Calculated properties

DFT-r2SCAN gives Ru2Sm5 (C2/c) an average net Bader charge per Sm atom of 0.92 e and an average net Bader charge per Ru atom of -2.31 e.
DFT-r2SCAN predicts that GdKO2 (P63/mmc) has an E above hull of 0.0 meV atom⁻¹, a crystal binding energy relative to isolated atoms of 5.55 eV per atom and a ρ of 5.70 g/cc. As measured, GdKO2 (α-NaFeO2 type, R-3m) has a density of 5.65 g/cm³ (powder, directly measured, not X-ray density).